crystal	case	functional	remark	result
InP (F-43m) with Te on 1.56% of the P sites (3.1×10²⁰ cm⁻³)	periodic array of neutral dopants, at the undoped r2SCAN+rVV10 lattice	DFT (r2SCAN)	the same calculation in HSE06 missed its lab check	relative SOC correction to m_opt for the undoped host with rigid bands at the same electron concentration n 0.0 %
3C polytype of SiC (F-43m) with antimony substituting for 6.25% of the carbon at a dopant density of 3.0×10²¹ cm⁻³	neutral dopants arranged periodically, cell fixed to the undoped r2SCAN cell	DFT (r2SCAN)	the same calculation in HSE06 missed its lab check	relative SOC correction to m_opt for the undoped host with rigid bands at the same electron concentration n 0.0 %
β-Ga2O3:Si (C2/m) with [Si] = 1.6×10²¹ cm⁻³ (4.17% of the Ga sites)	periodic array of neutral dopants, site beside 4 O, at the undoped r2SCAN lattice, site symmetry m	DFT (r2SCAN)	the same calculation in HSE06 missed its lab check	relative SOC correction to m_opt for the undoped host with rigid bands at the same electron concentration n 0.0 %
1.5×10²¹ cm⁻³ In-doped Si3Ge (P-4m2 host, Ge-site dopant fraction 12.5%)	ordered alloy, periodically repeated neutral dopants, lattice constants fixed at the undoped r2SCAN values	DFT (r2SCAN)	the same calculation in HSE06 missed its lab check	spin-orbit correction to the optical mass of the rigid-band host at equal hole concentration 2 %